First-principles data

Formula; Symmetry; System; Method; Result
AlB2-type NbB2; P6/mmm; (10-11) surface, 4.2 Å film; PET-OMat-S (machine-learned potential); surface energy σ 2.13 J m-2
monoclinic manganese aluminum antimonide Mn2AlSb; P2_1; (1 0 0) face, 9.9 Å thick; PBE; "⟨dNN⟩ 2.557 Å; geometric slab thickness excluding atomic radii 8.871 Å; smallest interatomic separation 2.503 Å"